First-principles data

Task: estimate the harmonic transition-state theory on rev-vdW-DF2 result for *N2O → *N2 + *O on CO*-precovered Mo(110), 10.7 CO* nm⁻² (1.12 nm² cell) (remark: this method missed its lab check on clean surfaces' barriers; the layer rearranges into a higher form than its reference, and a lower one may exist).
Answer: log10 of the reverse rate constant in s⁻¹ at 300 °C, per site at unit coverages -11.4

Task: estimate the CCSD(T)//ωB97X-D3(BJ) result for the gas-phase dissociative electron attachment e⁻ + CoMe(CO)3 → CoMe(CO)2⁻ + CO (remark: not checked against measurements; some of this molecule's thresholds have a large triples correction; a ground state's spin is unsure).
Answer: thermochemical onset at 0 K 0.05 eV

Task: estimate the HSE06 ΔSCF on r²SCAN geometries result for an In atom (with a share of the trapped electrons; neighbours O at 2.12, 2.19, 2.25 and 2.57 Å; nearest metal In at 2.81 Å; 5.16 Å from the defect) at interstitial H (charge -1; as a hydroxyl; nearest metals Ga at 2.4 Å, In at 2.6 Å, Ga at 2.8 Å, In at 3.0 Å and In at 3.1 Å) in In-Ga-O in the amorphous phase (In:Ga at. ratio 2:1) (remark: not checked against measurements; a learned potential made the glass; metals trap two of the electrons, and in HSE06 such forms are almost never as stable as charge +1; without the cell's charged background, about 0.2 eV higher per unit of positive charge).
Answer: In 3d core-level binding energy shift relative to the In average in the defect-free film -0.52 eV

Q: What does r2SCAN give for the (Ta_Hf–N_O) defect complex in ordered Hf0.5Zr0.5O2 in Pc, No. 7 (an ordered alloy, in its lowest form at each charge) (remark: not checked against measurements)?
A: The relaxation volume for q = -2, E_F at the VBM is 5.5 Å³, the V_rel (q = -2, E_F = CBM) is 1.3 Å³, the formation energy shift per percent of tensile biaxial (001) strain, q = -2, at E_F = E_V is -66 meV/% and the strain coefficient of the formation energy for uniaxial stress along [100], tension positive, charge state q = -2, E_F = VBM is 20 meV/%.

Task: estimate the TASK result for interstitial H near the interface of amorphous Al2O3 on bixbyite In2O3(001) (7.3 Å into the bixbyite In2O3 from interface 1, bonded to 1 O at charge +1, bonded to 2 In at charge -1) (remark: one site in one model; one charge is only metastable; its depth differs with its charge; the same calculation in HSE06 missed its lab check).
Answer: ε(+1/0) relative to the valence band maximum of bixbyite In2O3 4.85 eV and ε(+1/-1) relative to the valence band maximum of bixbyite In2O3 3.25 eV

Task: estimate the r2SCAN result for Sb migration by the interstitial mechanism in zinc-blende InP in F-43m (path: the lowest for long-range travel, charge +1) (remark: a rival form or path lies close; this method missed its lab check).
Answer: ΔV_m (> 0 if the migration barrier rises under compression) -2.8 Å³, dE_m/dε for in-plane biaxial strain, (001) plane (ε > 0 in tension, min. over orientations) -6 meV/%, biaxial strain sensitivity of the activation energy for migration, (001) plane, tension positive, signed maximum over orientations 20 meV/%, minimum strain derivative of the migration barrier over orientations, uniaxial stress along [110] (tensile strain positive) -65 meV/% and highest change in migration barrier per unit tensile strain over all orientations, uniaxial stress along [110] 59 meV/%

Task: estimate the rev-vdW-DF2 result for Ru(tmm)(CO)3 adsorbed on Ru(10-15) precovered with 11.8 H per nm² (1.69 nm² cell, tmm: trimethylenemethane) (remark: a ligand is bound by another atom than usual).
Answer: net Bader charge of the adsorbate -1.09 e, adsorption-induced work function change -0.37 eV and maximum harmonic vibrational wavenumber of the adsorbate 3078 cm-1

Task: estimate the HSE06 on r²SCAN geometries result for an O atom (bonded to 4 In at 2.09 to 2.23 Å) in amorphous In2O3 (a-In2O3) (defect-free, quenched sample 7) (remark: such values missed their lab check; a learned potential made the glass).
Answer: C_Q(¹⁷O) -2.65 MHz